FePd₆Ni (P4/mmm, no. 123) / MACE-MPA-0 (machine-learned potential) / shear modulus (Hill average): 69.72 GPa / Young's modulus (Hill average): 183.6 GPa / elastic constant C11: 223.0 GPa / elastic constant C12: 140.0 GPa / elastic constant C13: 140.0 GPa / elastic constant C33: 219.5 GPa
Tl₄CdHgSi₂S₈ (P4̄2m, no. 111) / r²SCAN (remark: doubtful) / extinction coefficient at 589 nm: 0.076
Ta₃Zn (Pm3̄n, no. 223), using the Ta₃Au cell parameters / HSE06 / calculated band gap: 0.00 eV
V5Se4 (I4/m), +1.5% uniaxial strain along [100] / r²SCAN / volume: 16.0 Å³ per atom